| compound | space group | case | method | remark | result |
|---|---|---|---|---|---|
| RhPd3 | I4/mmm | - | DFT-PBEsol | doubtful: two programs disagree under PBEsol | density of states N(E) averaged over approximately EF ± 0.2 eV 1.845 states/eV per atom; largest on-site spin moment 0.541 μ_B; direction-averaged Drude plasma frequency 6.102 eV; bare in-plane plasma frequency ωp,ab 6.485 eV |
| V5RhSi2 | P-4m2 | - | HISS | - | density of states N(E) averaged over approximately EF ± 0.2 eV 0.483 states/eV per atom |
| SnVSe2Te2 | #156 | - | DFT-HSE06 | - | density of states N(E) averaged over approximately EF ± 0.2 eV 0.355 states/eV per atom; spin polarisation in the vicinity of the Fermi level 17.04 %; largest on-site spin moment 1.434 μ_B |
| CaLaAuCu | #38 | - | DFT-r2SCAN | - | density of states N(E) averaged over approximately EF ± 0.2 eV 0.709 states/eV per atom; mean Fermi speed 4.111 10⁵ m/s |
| Ti2MoGe2 | C2/m | - | DFT-PBEsol | - | density of states N(E) averaged over approximately EF ± 0.2 eV 0.715 states/eV per atom; direction-averaged Drude plasma frequency 4.078 eV; ⟨ρλ⟩ (orientational average) 12.41 10⁻¹⁶ Ω m² |
| MoAgNi2 | #119 | fixed MoRuNi2 cell | DFT-PBEsol | - | density of states N(E) averaged over approximately EF ± 0.2 eV 1.048 states/eV per atom; mean Fermi speed 2.291 10⁵ m/s; largest on-site spin moment 0.000 μ_B; direction-averaged Drude plasma frequency 3.642 eV; bare in-plane plasma frequency ωp,ab 4.149 eV; free-carrier plasma energy in the c direction 2.318 eV |
| Cu2Si | Immm | - | DFT-HSE06 | - | density of states N(E) averaged over approximately EF ± 0.2 eV 0.219 states/eV per atom; mean Fermi speed 9.764 10⁵ m/s |
| CaNiSiGe2 | #107 | fixed CaPtSiGe2 cell | DFT-PBEsol | - | density of states N(E) averaged over approximately EF ± 0.2 eV 0.378 states/eV per atom; direction-averaged Drude plasma frequency 4.938 eV; bare in-plane plasma frequency ωp,ab 5.237 eV; free-carrier plasma energy in the c direction 4.275 eV; ⟨ρλ⟩ (orientational average) 14.84 10⁻¹⁶ Ω m²; bulk resistivity × MFP, basal plane 13.58 10⁻¹⁶ Ω m² |
| LaCu2Si | R-3m | on the lattice of LaNi2Si | rSCAN | - | density of states N(E) averaged over approximately EF ± 0.2 eV 0.554 states/eV per atom; mean Fermi speed 4.976 10⁵ m/s |
| Au4AgSn3 | Pmm2 | +1% uniaxial strain along [001] | TM | - | density of states N(E) averaged over approximately EF ± 0.2 eV 0.396 states/eV per atom |
| Cu2Al3 | #164 | +2% strain applied along the [11-20] axis | DFT-HSE06 | - | density of states N(E) averaged over approximately EF ± 0.2 eV 0.217 states/eV per atom; E(ε) − E(0) 2.417 meV atom⁻¹; uniaxial stress σ (positive in tension) 2.377 GPa |
| CaScGe2 | #38 | fixed YScGe2 cell | AM05 | - | density of states N(E) averaged over approximately EF ± 0.2 eV 0.604 states/eV per atom; mean Fermi speed 3.649 10⁵ m/s |
| AgGaGe5 | P4/mmm | - | DFT-PBEsol | - | density of states N(E) averaged over approximately EF ± 0.2 eV 0.349 states/eV per atom |
| Ag2Te2S | #12 | - | N12 | - | density of states N(E) averaged over approximately EF ± 0.2 eV 0.471 states/eV per atom |
| MgAu2ZnGa | #156 | - | DFT-PBEsol | - | density of states N(E) averaged over approximately EF ± 0.2 eV 0.245 states/eV per atom; arithmetic mean of the Voigt and Reuss shear moduli 22.94 GPa; modulus of elasticity (Hill average) 63.61 GPa; elastic constant C11 125.5 GPa; elastic constant C12 57.29 GPa; elastic constant C13 73.67 GPa |
| CoGaF6 | #148 | - | WC | - | density of states N(E) averaged over approximately EF ± 0.2 eV 0.794 states/eV per atom; spin polarisation in the vicinity of the Fermi level -100 %; largest on-site spin moment 3.082 μ_B |
| Ti8Hg | I4/mmm | - | DFT-PBEsol | - | density of states N(E) averaged over approximately EF ± 0.2 eV 1.381 states/eV per atom; arithmetic mean of the Voigt and Reuss shear moduli 39.46 GPa; modulus of elasticity (Hill average) 106.5 GPa; elastic constant C11 191.7 GPa; elastic constant C12 64.23 GPa; elastic constant C13 106.7 GPa |
| ScAgCuIn | F-43m | - | DFT (LDA) | - | density of states N(E) averaged over approximately EF ± 0.2 eV 0.395 states/eV per atom; mean Fermi speed 5.957 10⁵ m/s |
| Cu2Al | #12 | - | PBEsol+D3 | - | density of states N(E) averaged over approximately EF ± 0.2 eV 0.250 states/eV per atom |
| Ba2RuRhGe2 | P-4m2 | -1% uniaxial strain along [100] | SCAN+rVV10 | - | density of states N(E) averaged over approximately EF ± 0.2 eV 0.565 states/eV per atom; E(ε) − E(0) 0.893 meV atom⁻¹; uniaxial stress σ (positive in tension) -1.153 GPa |
| PtIrSi | #129 | fixed PtNiSi cell | r2SCAN-L | - | density of states N(E) averaged over approximately EF ± 0.2 eV 0.418 states/eV per atom |
| NbPt2 | #71 | +1.6% equibiaxial strain in (001), other strain components zero | SOGGA11 | - | density of states N(E) averaged over approximately EF ± 0.2 eV 0.581 states/eV per atom; mean Fermi speed 5.941 10⁵ m/s; E(ε) − E(0) 13.53 meV atom⁻¹; mean in-plane normal stress in the tension-positive convention 8.803 GPa |
| BaIrNiAs2 | #119 | - | HSEsol+SOC | - | density of states N(E) averaged over approximately EF ± 0.2 eV 0.571 states/eV per atom |
| Ti2CrN | #166 | fixed Zr2CrN cell | DFT-r2SCAN | - | density of states N(E) averaged over approximately EF ± 0.2 eV 0.777 states/eV per atom; mean Fermi speed 2.374 10⁵ m/s; spin polarisation in the vicinity of the Fermi level 5.87 %; largest on-site spin moment 4.362 μ_B |